Formula & System & Method & Remark & Net Cu growth per cycle (300 °C) [atoms/nm²] & Net Cu growth per cycle (400 °C) [atoms/nm²] \\
\hline
thermal ALD of Cu on Cu(111) from Cu(hfac)(vtms), then HI, then H2 & doses: 10 Pa for 2 s then 100 Pa for 10 s then 100 Pa for 10 s, with 5 s purges, hfac: hexafluoroacetylacetonate, vtms: vinyltrimethylsilane, SiC5H12 & a mean-field microkinetic model on RPBE//rev-vdW-DF2 (worse than guessing on published processes) & this model missed its lab check; a ligand's loss in the gas isn't simulated, so a lack of growth or a window may be false; the model has no sink for the precursor's carbon, so any that stays limits growth; etching; that may be false, as this functional puts deposition too far uphill; etching may be this functional's error & -4.6 & -260 \\